Simulation summary

- amorphous ternary oxide containing gallium and zinc in a mole ratio of 5 to 1, Ga atom (neighbours O at 1.86, 1.92, 1.92 and 1.94 Å; nearest metal Ga at 2.83 Å; 2.12 Å from the defect) at an O vacancy (charge +1; the missing O was bonded to 3 Ga and 1 Zn; nearest metals Ga at 1.7 Å, Ga at 2.1 Å, Ga at 2.1 Å, Zn at 2.7 Å and Ga at 3.5 Å): r²SCAN (remark: a learned potential made the glass; this form is never the stable one in HSE06) net s spin on the atom (in its PAW sphere) 0.012 electrons, net p spin on the atom (in its PAW sphere) 0.035 electrons, net d spin on the atom (in its PAW sphere) 0.015 electrons
- reaction HMe-amd* → Me-amd* + H* on Al/Ni-terminated NiAl(110), HMe-amd: N,N'-dimethylacetamidine, Me-amd: N,N'-dimethylacetamidinate: rev-vdW-DF2 (remark: not checked against measurements) reaction energy (each species adsorbed separately) -0.33 eV
- a free-standing (011) film of 8 cation layers cut from monoclinic (P21/c) ZrO2, with 1 NH3 taken up on each face per 38 Å² cell: r2SCAN+rVV10 (remark: not checked against measurements; sensitive to the arrangement of H; the k-mesh can miss a band edge) ionisation energy (mean of both faces) 5.92 eV, electron affinity (mean of both faces) 1.85 eV, computed band gap (counting any surface states) 4.06 eV
- gas-phase dissociation Nb(NtBu)Cl3⁻ → Nb(NtBu)Cl2⁻ + Cl: ωB97M-V//ωB97X-D3(BJ) (remark: not checked against measurements; a ground state's spin is unsure) dissociation energy at 0 K 4.60 eV
- reaction SiCl3(SH)(g) + e⁻ → SiCl3⁺(g) + SH⁻(g) + e⁻: B2GP-PLYP-D3(BJ)//ωB97X-D3(BJ) (remark: not checked against measurements) thermochemical threshold energy at 0 K 9.40 eV
- the reaction CHCHO* + O* → CCHO* + OH* on Mo(321): harmonic transition-state theory on RPBE//rev-vdW-DF2 log10 of the forward rate constant in s⁻¹ (200 °C, per site at unit coverages) 0.4, log10 of the forward rate constant in s⁻¹ (300 °C, per site at unit coverages) 2.6, log10 of the forward rate constant in s⁻¹ (400 °C, per site at unit coverages) 4.1, log10 of the backward rate constant in s⁻¹ (300 °C, per site at unit coverages) 3.4
- alpha-quartz O2Si (P3221), Si-site Cd, net spin moment: 1 μB for charge +1, 0 μB for charge 0: r²SCAN (remark: it has rearranged away from the named sites; the same atoms are lower as another defect; such values missed their lab check) effective phonon energy (charge +1, along the +1/0 configuration coordinate) 19 meV, relaxation energy (charge 0, from the geometry of charge +1) 0.99 eV, Huang Rhys factor (charge 0, from the geometry of charge +1) 32, effective phonon energy (charge 0, along the +1/0 configuration coordinate) 22 meV, emission width at 0 K (electron capture at charge +1) 0.57 eV
- process NbI3(g) + e⁻ → NbI2(g) + I⁺(g) + 2e⁻: PBE0-D3(BJ)//ωB97X-D3(BJ) (remark: not checked against measurements; includes a large, rough spin-orbit shift) thermochemical threshold energy at 0 K 13.33 eV
- reaction Ir(acac)3(g) + 9/2 Zn(C2H5)2(g) → Ir(s) + 9/2 Zn(g) + 27/2 C2H4(g) + 6 CO(g) + 6 H2(g), acac: acetylacetonate: r2SCAN+rVV10//rev-vdW-DF2 (remark: this method missed its lab check, putting depositions too far uphill) electronic reaction energy 22.96 eV, reaction free energy with each gas at 1 bar (200 °C) 4.27 eV, reaction free energy with each gas at 1 bar (300 °C) 0.88 eV, reaction free energy with each gas at 1 bar (400 °C) -2.49 eV
- electron-induced dipolar dissociation of gaseous CHI2 into I⁻ and CHI⁺: ωB97M-V//ωB97X-D3(BJ) (remark: not checked against measurements) thermochemical threshold energy at 0 K 8.11 eV
- bare Ru(0001), reaction Hf(NMe2)4 → C8H23HfN4* + H* (by C-H scission; Hf(NMe2)4 = tetrakis(dimethylamido)hafnium) at a full inhibitor layer of diethyl sulfide (bound by Et2S → C2H5S* + C2H5*; 2.5 per nm²), 1.57 nm² cell: r2SCAN+rVV10 (remark: the inhibitors move aside, over an unknown barrier) reacting C-H distance at the transition state 1.59 Å, reacting H-Ru distance at the transition state 1.71 Å, reacting C-Ru distance at the transition state 2.35 Å
- Ni⁻ production from gas-phase NiO by electron attachment with O atom loss: ωB97M-V//ωB97X-D3(BJ) (remark: not checked against measurements; the double hybrid and the other functionals disagree) thermochemical threshold energy at 0 K 2.58 eV
- O at an interstitial site in amorphous In-Ga oxide (In:Ga = 1:2 at. ratio), site relaxing to a peroxide at q = 0, d(O–Ga) = 1.88, 2.12 Å on the first O and 2.00, 2.01 Å on the second, EF = E_CBM, μ_O = ½E(O2): HISS (remark: a learned potential made the glass; not checked against measurements, and a related check on crystals missed; one site in one model) formation energy (charge 0) 1.06 eV
- α-Al2O3, Al-site Ca: DD-RSH-CAM (remark: a lower state may be missing; a further charge may be stable; this method missed its lab check) lowest stable charge -1 e
- Al(CH3)ClI(ads) → AlClI(ads) + CH3(ads) on Al3Ta(110) with Al termination: optB88-vdW//rev-vdW-DF2 (remark: this method puts whole depositions too far uphill) reaction energy (each species adsorbed separately) 0.57 eV
- Cu(111) (clean surface), reaction Zr(NMe2)4 → C8H23N4Zr* + H* (by C-H scission; Zr(NMe2)4 = tetrakis(dimethylamido)zirconium) at a full inhibitor layer of acetic acid (bound by AcOH → C2H3O2* + ½ H2; 6.7 per nm²), 1.48 nm² supercell, gas pressure 10 Pa: transition-state theory on r2SCAN+rVV10 (remark: not checked against measurements; an unconfirmed saddle; the inhibitors move aside, over an unknown barrier; with estimated vibrations) Arrhenius activation energy of the reaction from the adsorbed state (250 °C) 0.85 eV, log10 of the prefactor of the reaction from the adsorbed state in s⁻¹ (250 °C) 10.7, log10 of the rate constant of the reaction from the adsorbed state in s⁻¹ (250 °C) 2.5, log10 of the reverse rate constant in s⁻¹ (250 °C) 6.7, log10 of the reaction probability per collision (250 °C) -11.9